First-principles data

zinc-blende GeSi in F-43m, cubic, N-for-Ge substitution by DD-RSH-CAM (remark: this method missed its lab check) -> transition level above valence band (0/-1) 0.65 eV, transition level below conduction band (0/-1) 0.36 eV
ZnInGaO$_4$ in R3m, rhombohedral, P-for-O substitution, lattice site of multiplicity 3 and Wyckoff letter a, bonded to 3 Ga, bond lengths averaging 1.91 Å by HSE06 hybrid DFT (remark: a lower state may be missing; the host's gap may be too narrow; not checked against measurements) -> transition level above valence band (+3/+1) 1.95 eV, transition level below conduction band (+3/+1) 1.09 eV